DFT results

We ran transition-state theory on optB88-vdW//r2SCAN+rVV10 on bis(ethylcyclopentadienyl)ruthenium adsorbed on a full inhibitor layer of aniline (bound by aniline → C6H6N* + H*; 1.7 per nm²) on bare amorphous HfO2 (1.19 nm² cell, gas at 10 Pa) (remark: not checked against measurements; crowded by its periodic images; one patch of a glass that a learned potential made; with estimated vibrations) and found that its log10 of the equilibrium fractional coverage of the molecular (non-dissociated) precursor state at 250 °C, ignoring its reactions is -3.6.
When the reaction SiH3(NSi2H6) → SiH2(NSi2H6)* + H* on bare TiN(100) slab (1.16 nm² periodic slab, gas held at 10 Pa) is calculated with transition-state theory on optB88-vdW//r2SCAN+rVV10 (remark: r2SCAN+rVV10 missed its lab check on sticking probabilities; assumes that the H is carried off), the base-10 logarithm of the per-site net rate in s⁻¹ at 150 °C, assuming no competing reactions is 1.8, the base-10 logarithm of the per-site net rate in s⁻¹ at 250 °C, assuming no competing reactions is 2.3, the base-10 logarithm of the per-site net rate in s⁻¹ at 350 °C, assuming no competing reactions is 1.4 and the base-10 logarithm of the per-site net rate in s⁻¹ at 450 °C, assuming no competing reactions is 0.8.
We ran transition-state theory on rev-vdW-DF2//r2SCAN+rVV10 on the reaction O-H* + Cu(hfac)2 → O-Cu(hfac)* + Hhfac (Cu(hfac)2 = bis(hexafluoroacetylacetonato)copper) on methylated amorphous SiO2 with 2.8 Si-CH3/nm² and 1.4 OH/nm² (model of SiOCH) (2.90 nm² periodic slab, gas held at 10 Pa) (remark: this method missed its lab check on sticking probabilities; one patch of a glass that a learned potential made; the slab may have a lower form) and found that its base-10 logarithm of the per-site net rate in s⁻¹ at 150 °C, assuming no competing reactions is -5.4, its base-10 logarithm of the per-site net rate in s⁻¹ at 250 °C, assuming no competing reactions is -4.8, its base-10 logarithm of the per-site net rate in s⁻¹ at 350 °C, assuming no competing reactions is -4.4 and its base-10 logarithm of the per-site net rate in s⁻¹ at 450 °C, assuming no competing reactions is -4.1.